First-principles data

1. Ba₃Hf₂O₇ (space group I4/mmm): r2SCAN r2SCAN gap without SOC 4.19 eV
2. C16H20O3S (space group Cc): r2SCAN r2SCAN gap without SOC 3.04 eV
3. C₁₅H₉BF₂O₃ (space group P1̄): r2SCAN r2SCAN gap without SOC 1.98 eV
4. Fr₅AuPoO₂ (space group P4/mmm): r2SCAN r2SCAN gap without SOC 0.89 eV
5. CaIn2P2 (space group P63/mmc): r2SCAN r2SCAN gap without SOC 0.84 eV
6. Cs₂Sb₂O₅ (space group P1): r2SCAN r2SCAN gap without SOC 3.88 eV
7. Cs2AuICl6 (space group I4/mmm): r2SCAN r2SCAN gap without SOC 0.44 eV
8. CsMgVO₄ (space group P2₁/m): r2SCAN r2SCAN gap without SOC 3.98 eV
9. Sc₂O₂BrCl (space group Pmm2): r2SCAN r2SCAN gap without SOC 3.80 eV
10. Ba₃Sr₄(BO₃)₃F₅ (space group P6₃mc): r2SCAN r2SCAN gap without SOC 5.05 eV
11. Li₄InBr₅ (space group P3m1): r2SCAN r2SCAN gap without SOC 1.68 eV
12. K₂Ge₄O₇ (space group P3̄m1): r2SCAN r2SCAN gap without SOC 3.69 eV